Nb2SiTe4 in P2_1/c / r²SCAN+rVV10 / heat of formation: -0.56 eV per atom
CsMoCl4 in P4/mmm, transition: Néel / r²SCAN+U+rVV10 fit to orders, mean field / Néel temperature in the mean-field approximation from a fit to the energies of magnetic configurations: 319 K
Rb2CeF6 in Cmcm / r²SCAN+U / ρ: 4.52 g/cm³ / energy relative to competing phases: -26 meV atom⁻¹
Rb2SrHfO4 in P2/c / DFT-r2SCAN / heat of formation: -2.75 eV per atom
NaCo4O8 in I4/m, double counting: following, kelvin: 600 / PBEsol+DMFT at 600 K, paramagnetic / gap in the paramagnetic DMFT spectral function: 0.0 eV / mass enhancement m*/m from DFT+DMFT: 1.9 / DMFT Sommerfeld coefficient per mole of formula units: 99.7 mJ/(mol K²) / maximum persistent local magnetic moment along one axis in the paramagnetic state (DMFT): 0.5 μB / largest equal-time local moment along one axis in DMFT: 1.46 μB
double perovskite Ba2ScOsO6 / DFT-r2SCAN / −ΔE_rxn for CO2 uptake: 1.14 eV per molecule / gravimetric CO2 uptake in the first step: 10.9 %
CrAsTe3 in R-3m / r²SCAN+rVV10 (remark: the magnetic order is undecided) / site magnetic moment (max.): 3.24 μB / magnetic polarization J: 0.00 T / magnetic energy difference ΔE = E_other − E_FM (lowest-energy other order): -0.6 meV per magnetic atom
TiFeH3 in Cmcm / DFT-r2SCAN / ρ: 5.11 g/cm³ / energy relative to competing phases: 93 meV atom⁻¹ / cohesive energy: 3.50 eV per atom / density of states at the Fermi energy: 0.29 per eV per atom
NdZn3P3 in P6_3/mmc / DFT-PBE / average volume per atom: 20.4 Å^3/atom
Rb2MgSiS4 in F222 / r²SCAN+rVV10 / ρ: 2.60 g/cm³ / energy relative to competing phases: 34 meV atom⁻¹ / cohesive energy: 3.96 eV per atom
NiGaO(PO4) in C2/c / DFT-r2SCAN / shear modulus of elasticity: 88 GPa / E: 226 GPa
yttrium oxytungstate in Cm / DFT-r2SCAN / net magnetic moment μ: 0.00 μB per atom
Mg3Mn2VO6 in C2/m / PBE+U / site magnetic moment (max.): 4.24 μB / magnetic polarization J: 0.00 T / magnetic energy difference ΔE = E_other − E_FM (lowest-energy other order): -113 meV per magnetic atom
uranyl dihydroxide in Aea2 / r²SCAN+rVV10 / net magnetic moment μ: 0.00 μB per atom
Ba2Cu2US5 in C2/m / DFT-r2SCAN / heat of formation: -1.71 eV per atom
MnPtF6 in R-3 / DFT-r2SCAN / shear modulus of elasticity: 22 GPa / E: 52 GPa
MgBr2·2H2O in C2/m / DFT-PBE / ρ: 2.52 g/cm³ / cohesive energy: 3.41 eV per atom
LuMoB4 in P-62m / DFT-PBE / net magnetic moment μ: 0.00 μB per atom
Li3Cr3S4I4 in R3m / DFT-r2SCAN / magnetization μ_0M (r2SCAN): 0.31 T
Li2GaBO4 in C222_1 / DFT-r2SCAN / net magnetic moment μ: 0.00 μB per atom
Sc2MnCo4Al in P4/mmm / DFT-r2SCAN / ρ: 6.27 g/cm³ / cohesive energy: 4.52 eV per atom / density of states at the Fermi energy: 0.49 per eV per atom
Ba2LaIrO6 in C2/m / DFT-HSE06 / calculated smallest valence-to-conduction band separation at the same k-point: 1.32 eV / ρ: 7.46 g/cm³ / energy relative to competing phases: -27 meV atom⁻¹
Rb2AgTaS4 in Fddd / DFT-HSE06 / calculated band gap: 3.14 eV
Cs2NiAs2 in P4/mmm / DFT-r2SCAN / average volume per atom: 35.8 Å^3/atom
MnFeTe2 in Pccm / r²SCAN+rVV10 / site magnetic moment (max.): 4.14 μB / magnetic polarization J: 0.00 T / magnetic energy difference ΔE = E_other − E_FM (lowest-energy other order): -307 meV per magnetic atom
BaHgSe2 in Pnnm / r²SCAN+rVV10 / B_0: 25 GPa
RbLiBeF4 in P31c / DFT-r2SCAN / average volume per atom: 14.3 Å^3/atom
HfNiH in Cmcm / DFT-r2SCAN / net magnetic moment μ: 0.00 μB per atom
Ac2NiMnO6 in P4/mmm / r²SCAN+U / average volume per atom: 12.1 Å^3/atom
Rb2TlBiS3 in P-1 / r²SCAN+rVV10 / heat of formation: -0.87 eV per atom
sodium yttrium double molybdate in P422 / DFT-r2SCAN / ρ: 4.80 g/cm³ / energy relative to competing phases: 40 meV atom⁻¹ / cohesive energy: 5.85 eV per atom
Cd3AsI3 in Amm2 / DFT-r2SCAN / net magnetic moment μ: 0.00 μB per atom